Simulation summary

Calculations on a surface Zn atom (bonded to 4 O; 1.3 Å below the adsorbate-free surface's top heavy atom; one of 2 alike) beside reacted iPrOH (split into C3H7O (on Zn) and H (on O)) on hydroxyl-terminated wurtzite ZnO(0001) with bridging OH at a surface density of 5.6 nm⁻² (surface concentration Γ = 0.92 nm⁻²) with r²SCAN ΔSCF on r²SCAN+rVV10 geometries (remark: the slab has an unscreened polarization field; the slab's own field lowers the top's lines by roughly 0.2 eV against the substrate's; its calibration, in a metal, may not carry over; other products may be lower) yield a Zn 2p3/2 BE (vs. E_vac of the adsorbate-free surface, one-point calibration to experiment) of 1024.71 eV.
With HSE06 ΔSCF on r²SCAN+rVV10 geometries, we obtain for a Zn atom (bonded to 2 C, and to O and Al of the surface) of intact adsorbed ZnEt2 on bare non-crystalline Al₂O₃ (surface concentration Γ = 0.90 nm⁻²) (remark: its lab check passed, but had no case like this; one small patch, and a learned potential made the glass; its calibration, in a metal, may not carry over; at best metastable, as a reacted form is lower; a bond of the surface opens) a Zn 2p3/2 BE (vs. E_vac of the adsorbate-free surface, one-point calibration to experiment) of 1027.55 eV.
With RPBE ΔSCF on r²SCAN+rVV10 geometries, we obtain for a Zn atom (in C2H5Zn; bonded to C, and to 3 Ta of the surface) of reacted ZnEt2 (split into C2H5Zn (on Ta) and C2H5 (on Ta)) on clean Ta(110) surface (surface concentration Γ = 0.81 nm⁻²) (remark: its lab check passed, but had no case like this; its calibration, in a metal, may not carry over; other products may be lower) a Zn 2p3/2 core-level binding energy relative to EF (calibrated against one experimental peak) of 1021.14 eV.